## LaTlSe₂ (R-3m, rhombohedral), neutral Se-on-Tl antisite defect, 28-atom cell, chemical potentials of the pure elements
MACE-MPA-0 (machine-learned potential) results
defect formation energy: 3.3 eV